First-principles data

crystal & space group & theory & elastic shear modulus [GPa] & Young's modulus E [GPa] \\
\hline
CeCdTl & P63/mmc & r²SCAN & 35 & 86 \\
Lu1 O4 Y1 & Cm, no. 8 & r²SCAN & 69 & 181 \\
Ba3TeO4Br2 & Amm2 & r²SCAN & 16 & 41 \\
Ni1 Rh2 Zn3 & P-3m1, no. 164 & r²SCAN & 74 & 197 \\
Cd1 O9 Sb4 & P2/c, no. 13 & r²SCAN & 44 & 114 \\
Nb4CuSi & P4/mcc & r²SCAN & 94 & 242 \\
Pt5 Te4 & P2$_{1}$/c, no. 14 & r²SCAN & 41 & 110 \\
In1 La2 Pd2 & P4/mbm, no. 127 & r²SCAN & 27 & 73 \\
Sc4TaN5 & Immm & r²SCAN & 184 & 440 \\
C4 Pd1 Th6 & Cmcm, no. 63 & r²SCAN & 52 & 134 \\
Eu1 Li2 S4 Si1 & I-42m, no. 121 & r²SCAN & 28 & 70 \\
La2 O1 Sc2 & P4/mmm, no. 123 & r²SCAN & 45 & 109 \\
La1 Sr1 Zn10 & Pmmm, no. 47 & r²SCAN & 40 & 102 \\
hexagonal InGaO$_{3}$ & P6$_{3}$/mmc, no. 194 & r²SCAN & 83 & 219 \\
Al4 Co5 Fe1 & R-3m, no. 166 & r²SCAN & 92 & 236 \\
Al2 Ga1 P3 & P3m1, no. 156 & r2SCAN+rVV10 & 53 & 133 \\